LiYC [F-43m] was studied in DFT-PBEsol (remark: doubtful), where its static dielectric constant κ equals 18.9.
trigonal BaMgSbH [P3m1, trigonal] was studied in DFT-r2SCAN, where its static dielectric constant κ equals 14.4.